DFT results

crystal & system & method & remark & result \\
\hline
solid Hg(SiMe3)2 & molecular crystal, space group Ccce, 4 formula units per primitive cell & rev-vdW-DF2 & this method missed its lab check on differences between like compounds; this functional's sublimation energies depend on the pseudopotentials & E$_{sub}$ (no ZPE or thermal corrections) 93.4 kJ/mol; Δ$_{sub}$H at 298 K 89.0 kJ/mol; negative of the intermolecular lattice energy 94.6 kJ/mol; negative of the intramolecular strain energy in the crystal -1.2 kJ/mol \\
solid Sc(C12H22NO2)3 (C12H22NO2 has SMILES CCC(C=C([O-])C(C)(C)C)=NCCOC) & P21/c molecular solid, 4 f.u. in each primitive cell, hypothetical packing borrowed from the analogous erbium compound & rev-vdW-DF2 & this method missed its lab check on differences between like compounds; this functional's sublimation energies depend on the pseudopotentials & E$_{sub}$ (no ZPE or thermal corrections) 187.1 kJ/mol; subl. enthalpy (298 K, ΔE$_{static}$ − 2RT approximation) 182.1 kJ/mol; negative of the intermolecular lattice energy 204.1 kJ/mol; negative of the intramolecular strain energy in the crystal -17.1 kJ/mol \\
solid C10H30O11Si8 (SMILES C[Si]1(C)O[Si]2(C)O[Si]3(C)O[Si](C)(C)O[Si]4(C)O[Si](C)(O2)O[Si](C)(O1)O[Si](C)(O3)O4) & molecular crystal, space group Pnna, 8 formula units per primitive cell & r²SCAN+rVV10//rev-vdW-DF2 & the same calculation in rev-vdW-DF2 missed its lab check on differences between like compounds & E$_{sub}$ (no ZPE or thermal corrections) 155.7 kJ/mol; subl. enthalpy (298 K, ΔE$_{static}$ − 2RT approximation) 150.7 kJ/mol \\
solid Sr(hmds)2(tmeda) & molecular crystal in the C2/c structure, primitive cell of 2 formula units & r²SCAN+rVV10//rev-vdW-DF2 & the same calculation in rev-vdW-DF2 missed its lab check on differences between like compounds & E$_{sub}$ (no ZPE or thermal corrections) 162.7 kJ/mol; subl. enthalpy (298 K, ΔE$_{static}$ − 2RT approximation) 157.7 kJ/mol \\